petzite (Ag3AuTe2) by r²SCAN → splitting of the top two valence bands 0.00 eV
BiSbSe$_3$ [Pnma] by r2SCAN+rVV10 → splitting of the top two valence bands 0.00 eV
WSb2O6 [P-1] by r²SCAN → splitting of the top two valence bands 0.05 eV
CdGaAlSe$_4$ [I-4] by r2SCAN+rVV10 → splitting of the top two valence bands 0.00 eV